First-principles data

A full inhibitor layer of phenol (bound by phenol → C6H5O* + ½ H2) on pristine TiN(100) (1.78 nm² supercell, coverage of 5.6 molecules/nm²) was studied in r2SCAN+rVV10 (remark: its electronic state is in doubt), where its mean length of the O-Ti bonds to the surface equals 1.82 Å, its mean Bader charge of a molecule's largest adsorbed fragment equals -0.56 e and its change in the cell's dipole moment from the uninhibited surface (positive if its positive end points outward) equals -0.80 e Å. The reaction [C4H9S]* + Hf(NMe2)4 → NMe2* + [C4H9S]Hf(NMe2)3 (Hf(NMe2)4 = tetrakis(dimethylamido)hafnium) at a full inhibitor layer of butanethiol (bound by BuSH + NH2* → C4H9S* + NH3; 3.4 per nm²) on Si(100)-(2×1), with one NH2 and one H on each dimer, and every NH2 on the same side of the row (1.18 nm² cell, gas at 10 Pa) was studied in transition-state theory on HSE06-D3(BJ)//r2SCAN+rVV10 (remark: not checked against measurements; with estimated vibrations), where its Arrhenius activation energy of the reaction from the adsorbed state (250 °C) equals 2.25 eV, its log10 of the rate constant of the reaction from the adsorbed state in s⁻¹ (250 °C) equals -11.8, its log10 of the reverse rate constant in s⁻¹ (250 °C) equals -11.7, its log10 of the rate constant of desorption of the gaseous product in s⁻¹ (250 °C) equals 12.6 and its log10 of the reaction probability per collision (250 °C) equals -25.3.